Calculated properties

r2SCAN+rVV10 gives the band of the Hf-N stretch of N bonded to two C and Hf (mixed with the rock of CH3 bonded to N; one mode per cell) at the reacting site before the step N-Hf(NH2)(NMe2)2* + NH3 → N-Hf(NH2)2(NMe2)* + HNMe2 (earlier: Hf(NMe2)4 binds at N-H and loses NMe2 as HNMe2, then NH3 replaces the grafted group's NMe2 with NH2, releasing HNMe2) on β-Si₃N₄(0001) with NH₂ and NH coverages of 6.0 and 6.0 nm⁻² (slab model with a cell area of 1.5 nm²) (remark: not checked against measurements) an IR intensity per cell with the field normal to the surface of 0.3 km/mol.
DFT-HSE06 predicts that Os on Zr's site in monoclinic ZrO2 (space group P21/c) (charge -1, spin 1/2, about C1 symmetry, nucleus: Os with 6 O at 2.01 to 2.21 Å, part of the defect and with the most spin) (remark: transition-metal guests' couplings missed their lab check; much of the isotropic part may be the PAW potential's error; the PAW potential made test molecules' isotropic parts too large; the orbital term is left out, and may be large; the isotropic part lacks core polarization; in a test radical the isotropic part was over 25% off the all-electron value) has a smallest-magnitude principal value of the ¹⁸⁹Os hyperfine tensor of -108 MHz, a principal Os-189 HFCC of intermediate magnitude of -236 MHz and a strongest principal component of the osmium-189 hyperfine interaction of -381 MHz.
r2SCAN+rVV10 predicts that the reaction Ta-O + H2S → Ta-SH + H-O of one molecule with one Ta-O bond in glassy Ta₂O₅ (one bond selected for low E_TS, r = 1.84 Å, CN(attacked Ta) = 6 O, CN(leaving O) = 2 Ta, θ(Ta–O–Ta) = 141°) (remark: this method missed its lab check on reaction energies; a learned potential made the glass; other bonds change too; the search is unsure in glasses with a metal; the attacked bond doesn't fully break) has a net reaction energy E_rxn (reference: molecule in vacuum and empty glass matrix, negative values favorable) of 0.48 eV.
DFT-HSE06 predicts that tetragonal (P42/nmc) Hf0.5Zr0.5O2 with Eu on 12.5% of the cation sites and compensating vacancies on 3.12% of the O sites (stress-free, one quasi-random Hf14Zr14Eu4O62 cell) (remark: not checked against measurements; the tetragonal cell is distorted, and is tetragonal only on average; nearer to cubic than to tetragonal; 4f levels left out) has a calculated bandgap energy (counting any defect levels) of 5.6 eV.
HSE06 on r2SCAN geometries gives an O atom (bonded to 1 In and 2 Ga; 2.67 Å from the defect) at interstitial H (charge -1; as H on metal; nearest metals In at 1.8 Å, Ga at 2.9 Å, Ga at 3.0 Å, Ga at 3.2 Å and Ga at 3.3 Å) in amorphous oxide of In and Ga in the atomic ratio 1:1 (remark: such values missed their lab check; a learned potential made the glass; usually not the lowest form at this charge) a NQCC C_Q for ¹⁷O of 6.80 MHz.
HSE06-D3(BJ)//r2SCAN+rVV10 gives the etch reaction MnCl2(s) + 2 iPrOH(g) → Mn(OiPr)2(g) + 2 HCl(g) of bulk crystalline MnCl₂ (space group R-3m) (remark: only r2SCAN+rVV10 has a lab check's verdict) an overall energy of reaction per atom etched of 4.25 eV.
DFT-r2SCAN predicts that a Ti atom (bonded to 1 H at 1.97 Å, 1 C at 2.16 Å, 1 O at 2.29 Å and 3 Al at 2.64 to 3.20 Å; bonded to the added H; in the electrode's outer plane) at interstitial H (0.9 Å outside the electrode's outer plane) in a stack of a-HfO₂ between two Ti₃AlC(001) contacts (remark: one small model of the interface; the stack's own moments are left out) has a net atomic charge of Ti from Bader analysis of the ground state of 1.12 e.
PBE0-D3(BJ)//ωB97X-D3(BJ) gives the product complex of the gas-phase protolysis Cu(P(CH3)3)(acac) + HI → Cu(P(CH3)3)I + Hacac (singlet; Hacac: acetylacetone (enol), acac: acetylacetonate) (remark: not checked against measurements) a ΔH(298 K) relative to separated reactants of -121.4 kJ mol⁻¹.
DFT-HSE06 predicts that a substitutional Hf impurity at the Al site adjacent to a substitutional Mg impurity at the Al site in AlN (aluminum nitride) (charge -1, spin 1/2, about Cs symmetry, nucleus: N with 3 Al at 1.87 to 1.89 Å and 1 Hf at 2.12 Å, 2.12 Å from the atom with the most spin) (remark: rough, as it's sensitive to the k-mesh) has an isotropic ¹⁴N hfcc of 5.88 MHz and a dipolar hyperfine coupling T of ¹⁴N (A∥ = A_iso + 2T) of 1.27 MHz.
HSE06 on r2SCAN geometries predicts that an O atom (bonded to 2 In and 1 Ga; 2.96 Å from the defect) at an O vacancy with one H 2.6 Å away (charge -1; as H on metal; the missing O was bonded to 2 In and 2 Zn; the metals nearest to the vacant site are In at 1.6 Å, In at 2.0 Å, Zn at 2.2 Å, Zn at 2.3 Å and Ga at 3.4 Å) in low-density a-InGaZnO₄ (ρ = 5.24 g/cm³) (remark: such values missed their lab check; a learned potential made the glass; metals trap two of the electrons, and in HSE06 such forms are almost never as stable as charge +1) has a NQCC C_Q for ¹⁷O of 5.07 MHz.
DFT-r2SCAN gives a substitutional Li impurity at the Ga site adjacent to a substitutional Sn impurity at the Ga site in GaN (gallium nitride) (charge -1, atom: Li with 4 N at 2.00 to 2.05 Å, part of the defect) a ground-state q_Bader(Li) of 0.83 e.
r2SCAN+rVV10 + transition-state theory with a kT/h prefactor gives an oxygen vacancy (V_O) in the vicinity of the β-Ga₂O₃(-201)/amorphous SiO₂ interface (5.1 Å into the amorphous SiO2 from interface 1, total charge 0, reaction: Si-Si + a free H atom → Si• + H-Si, or a bridge of H) (remark: one path at one site in one model; not checked against measurements) a log10(k_rev/s⁻¹) with zero-point energy correction at 125 °C of -0.8 and a log10(k_rev/s⁻¹) with zero-point energy correction at 400 °C of 5.1.
binary-encounter-Bethe (BEB) theory on Hartree-Fock orbitals with an ωB97M-V threshold gives gaseous Si(nPr)Cl3 (name: trichloro(propyl)silane) (remark: this method missed its lab check) a maximum total electron ionization cross section σ_max of 19.1 Å².
ωB97M-V//ωB97X-D3(BJ) predicts that the homogeneous gas-phase protolytic reaction between BCl₃ and HBr producing BBrCl₂ and HCl has an enthalpy of reaction at 298 K of 12.4 kJ mol⁻¹, a ΔG_rxn (100 °C, 1 bar) of 9.1 kJ mol⁻¹, a ΔG_rxn (200 °C, 1 bar) of 8.2 kJ mol⁻¹, a ΔG_rxn (300 °C, 1 bar) of 7.3 kJ mol⁻¹ and a ΔG_rxn (400 °C, 1 bar) of 6.3 kJ mol⁻¹.
PBE0-D3(BJ) on r2SCAN+rVV10 geometries gives the reaction Si-O + H2S → Si-SH + H-O of one molecule with one Si-O bond in carbon-doped oxide (SiCOH) with one CH3 per Si (amorphous Si₂₂C₂₂O₃₃H₆₆ model) (one typical bond, r = 1.63 Å, θ(Si–O–Si) = 133°, nearest neighbors of attacked Si: 3 O and 1 C, of leaving O: 2 Si) (remark: the glass is a bond-switching model) a calculated gamma-point energy gap of the simulation cell before exposure to the molecule of 7.60 eV, a calculated reactant-state energy gap of the cell at the Gamma point (molecule alongside) of 6.49 eV, a calculated Γ-point band gap of the cell at the transition state of 6.23 eV and a calculated E_g(Γ) of the product cell of 6.99 eV.
B2GP-PLYP-D3(BJ)//ωB97X-D3(BJ) gives gaseous Mo(MeCp)(CO) (name: carbonyl(methylcyclopentadienyl)molybdenum) (remark: this method's mean absolute error is over its lab check's limit; a ground state's spin is unsure; spin-contaminated; an electronic state is unsure) an electron affinity (adiabatic) of 0.65 eV.
RPBE ΔSCF on r2SCAN+rVV10 geometries gives a Cl atom (bonded to 3 Cu of the surface; one of 2 alike) of the adsorbed product of the step SiH2Cl* → SiH2* + Cl* (earlier: SiH2Cl2 dissociates at its bond to Cl) on uncovered (111) face of copper (surface concentration Γ = 1.14 nm⁻²) (remark: its lab check passed, but had no case like this; the product may have lower forms) an E_B(Cl 2p3/2) (E_F = 0, calibrated to one experimental line) of 198.31 eV.
LAK on r2SCAN geometries gives an O atom (bonded to 4 Zn at 1.94 to 2.06 Å) in In-Ga-Zn oxide (amorphous, 1:1:2 metal atomic ratio) (quenched, defect-free, sample ID 7) (remark: such values missed their lab check; a learned potential made the glass) a NQCC C_Q for ¹⁷O of 2.83 MHz.
PW6B95-D3(BJ)//ωB97X-D3(BJ) gives the gas-phase oxidative addition of HF to W(CO)₅ to form WHF(CO)₅ (remark: the same calculation in ωB97M-V missed its lab check on activation energies) a H(TS) − H(separated reactants) at 298 K on the singlet (S = 0) surface of 61.6 kJ mol⁻¹.
RPBE//r2SCAN+rVV10 gives the reaction Hf* + 4 F* + 3 H(Me2amd)(g) → HfF(Me2amd)3(g) + 3 HF(g) (Me2amd = N,N'-dimethylacetamidinate) at the added Hf atom (originally bonded to 6 F) on HfF₄(100) with an extra HfF₄ formula unit (in-plane supercell area: 1.52 nm2) (remark: r2SCAN+rVV10 missed its lab check on which materials etch) an overall energy of reaction per atom etched of 2.26 eV.
rev-vdW-DF2 predicts that the surface reaction SiCl₄(a) → SiCl₃(a) + Cl(a) on the Si termination of tetragonal MoSi₂(112) in the presence of 8.1 preadsorbed Cl atoms per nm² (periodic surface cell of 1.24 square nanometres) (remark: the layer has a lower arrangement that the search missed; the saddle has no imaginary mode on a rigid slab; the surface itself rearranges; the layer rearranges into a higher form than its reference, and a lower one may exist; may include a further rebuilding of the surface; the saddle is mainly another motion than the bond's breaking) has a d(Si–Cl) at the transition state for the bond being cleaved of 3.39 angstrom, a net Bader charge of the adsorbate at the transition state of -0.87 e and an E_ZPE(TS) − E_ZPE(IS) of -0.03 eV.
DFT-r2SCAN gives vacancy-mediated Zn diffusion in Rh-Al compound RhAl (space group Pm-3m) (occupying the Al lattice site, associated with a missing Al atom) (remark: not checked against measurements; activation energies built on it missed their lab check) a migration barrier in all three dimensions of 2.17 eV and a maximum saddle-point energy of the dopant-moving jumps, with the lowest dopant–vacancy pair as zero of 1.94 eV.
DFT (LDA) predicts that Ho-substituted polar orthorhombic HfO₂ with Ho on 12.5% of cation sites and 3.12% of the O sites vacant to compensate it (stress-free, one SQS (Hf₂₈Ho₄O₆₂), homogeneous switching, polar layers become spacers and spacers become polar) (remark: not checked against measurements) has an activation barrier for ferroelectric switching of 47.1 meV per formula unit, an energy of the switched state referenced to the as-built state, dopants staying on the same sites of 43.8 meV per formula unit and a switched charge density along c divided by two (P_s) of 43.7 μC cm⁻².
r2SCAN+rVV10 gives Sr-substituted polar orthorhombic ZrO₂ with Sr on 6.25% of cation sites and 3.12% of the O sites vacant to compensate it ((111) film, 0% biaxial strain, one Zr₃₀Sr₂O₆₂ SQS, lowest-barrier unconstrained switching path found, 32 f.u.) a volume per cation at the transition state of 34.24 Å3 and a calculated bandgap energy (at the transition state) of 4.0 eV.
r2SCAN+rVV10 gives the reaction O-Mn(C5H5)* + NH3 → O-Mn(NH2)* + CpH (co-reactant's ligand exchange; following O-H* + MnCp2 → O-Mn(C5H5)* + CpH; the grafted Mn is bonded to one O and one OH of the surface) on alpha-cristobalite SiO₂ (101) surface, single silanol coverage 4.9 /nm² (1.63 nm² simulation cell) (remark: not checked against measurements; the reference surface isn't in its lowest form) an adsorption energy before reaction (negative if bound) of -0.99 eV, a reaction energy from separated reactants to separated products of 0.51 eV, a pre-desorption reaction energy, from separated reactants to adsorbed products of -0.19 eV and a product desorption energy of 0.70 eV.
r2SCAN with semicore states gives an O atom (bonded to 2 Ga and 1 Zn at 1.82 to 2.02 Å) in In-Ga-Zn oxide (amorphous, 1:4:1 metal atomic ratio) (quenched, defect-free, sample ID 6) (remark: such values missed their lab check; a learned potential made the glass) a NQCC C_Q for ¹⁷O of 4.92 MHz.
optB88-vdW//rev-vdW-DF2 predicts that the reaction Hf(MeCp)* → Hf* + (MeCp)* on Si-terminated HfSi(210) (axes b < c < a) (remark: the same calculation in rev-vdW-DF2 missed its lab check; a much lower path may exist) has an activation energy from the adsorbed reactant of 1.93 eV.
DFT-HSE06 predicts that a Si interstitial defect in ordered Mg₀.₇₅Cd₀.₂₅Te (space group P-43m) (ordered compound, μ_i set to the pure elements) (remark: a lower state may be missing; the guest may have taken a host atom's site; not checked against measurements) has a formation energy (charge +4, Fermi level at VBM) of -0.01 eV.
ωB97X-D3(BJ) gives the gas-phase ligand-exchange reaction CuI + SiCl₄ → CuCl + SiCl₃I a Δ‡S at 298 K and 1 bar (singlet PES, referenced to separated reactants) of -143.5 J/(mol K) and a ΔZPE‡ (singlet, relative to separated reactants) of 1.2 kJ mol⁻¹.
DFT-HSE06 gives vacant N site near the boundary between Si₃N₄ and GaN(1-100) (1.3 Å from interface 2 in a-Si₃N₄, coordinated by 3 Si) (remark: one site in one model; the defect moves or rebonds away from this site) a net magnetic moment (spin only) in charge state +3 of 0.00 μB and a smallest Si-Si interatomic distance across the vacant site (charge state +3) of 3.27 angstrom.
HSE06-D3//r2SCAN+rVV10 predicts that NH₂ on (111)-oriented diamond with a single hydrogen atom bonded to every surface carbon (non-dissociative adsorption, θ = 1.14 nm⁻²) (remark: not checked against measurements; at best metastable, as a reacted form is lower in r2SCAN+rVV10) has an adsorbate binding energy E_b (more negative = stronger binding) of -0.15 eV.
RPBE on r2SCAN geometries predicts that an extra B atom in amorphous Ta39Al14N47 (relaxed from the largest voids, mean over sites) (remark: not checked against measurements; a learned potential made the glass) has a heat of solution relative to bulk B of 0.84 eV.